First-principles data

When CMgSc2Sn in P4/mmm, no. 123 is calculated with BEEF-vdW, the density of states within about 0.2 eV of the Fermi energy is 0.150 states/eV per atom.
We ran OFR2 on CuMoPt2 in P4/mmm, no. 123 and found that its density of states within about 0.2 eV of the Fermi energy is 0.527 states/eV per atom and its mean magnitude of the group velocity on the Fermi surface is 5.406 10⁵ m/s.
When PtV5 in Cmmm, no. 65 is calculated with GGA-PBEsol, the density of states within about 0.2 eV of the Fermi energy is 0.849 states/eV per atom, the VRH shear modulus G is 79.87 GPa, the Young's modulus (Voigt–Reuss–Hill average) is 214.1 GPa, the ν (Hill average) is 0.341, the longitudinal sound speed in the polycrystalline material is 5.916 km/s and the shear sound speed (polycrystalline) is 2.909 km/s.
We ran HSE on Ag2Si2Y in I4/mmm, no. 139 and found that its density of states within about 0.2 eV of the Fermi energy is 0.173 states/eV per atom, its VRH shear modulus G is 57.47 GPa, its Young's modulus (Voigt–Reuss–Hill average) is 145.2 GPa, its C11 is 162.1 GPa, its C12 is 68.89 GPa and its C13 is 70.85 GPa.
When Au2CuTa in P4mm, no. 99 is calculated with MS2, the density of states within about 0.2 eV of the Fermi energy is 0.628 states/eV per atom.
We ran AM05 on BBeZn in F-43m, no. 216 and found that its density of states within about 0.2 eV of the Fermi energy is 0.265 states/eV per atom, its mean magnitude of the group velocity on the Fermi surface is 9.941 10⁵ m/s, its VRH shear modulus G is 93.31 GPa, its Young's modulus (Voigt–Reuss–Hill average) is 229.8 GPa, its C11 is 262.4 GPa and its C12 is 82.85 GPa.
When AlMnNiW in F-43m, no. 216 (+4.5% shear, axes [001] and [110]) is calculated with r²SCAN+SOC, the density of states within about 0.2 eV of the Fermi energy is 1.060 states/eV per atom, the mean magnitude of the group velocity on the Fermi surface is 2.596 10⁵ m/s, the total energy per atom referenced to zero strain is 10.50 meV atom⁻¹ and the τ_shear is 5.925 GPa.
When Sr2ScRuO6 in Fm-3m is calculated with GGA-PBEsol (remark: not the ground state), the density of states within about 0.2 eV of the Fermi energy is 0.326 states/eV per atom, the spin polarization near E_F is 24.81 %, the VRH shear modulus G is 89.37 GPa, the Young's modulus (Voigt–Reuss–Hill average) is 226.7 GPa, the C11 is 320.1 GPa and the C12 is 84.36 GPa.
When AgAuInNi in I-4m2, no. 119 is calculated with r²SCAN, the density of states within about 0.2 eV of the Fermi energy is 0.459 states/eV per atom and the mean magnitude of the group velocity on the Fermi surface is 7.135 10⁵ m/s.
We ran GGA-PBEsol on AlVW in P3m1, no. 156 and found that its density of states within about 0.2 eV of the Fermi energy is 0.458 states/eV per atom, its mean magnitude of the group velocity on the Fermi surface is 3.631 10⁵ m/s, its VRH shear modulus G is 90.22 GPa, its Young's modulus (Voigt–Reuss–Hill average) is 236.3 GPa, its C11 is 360.5 GPa and its C12 is 156.8 GPa.
We ran GGA-PBEsol on Zr2S in P-3m1 and found that its density of states within about 0.2 eV of the Fermi energy is 0.461 states/eV per atom, its mean magnitude of the group velocity on the Fermi surface is 3.278 10⁵ m/s, its VRH shear modulus G is 45.87 GPa, its Young's modulus (Voigt–Reuss–Hill average) is 122.9 GPa, its C11 is 191.4 GPa and its C12 is 80.38 GPa.
We ran r²SCAN+SOC on Ag2BaCaSn2 in Imm2, no. 44 and found that its density of states within about 0.2 eV of the Fermi energy is 0.272 states/eV per atom.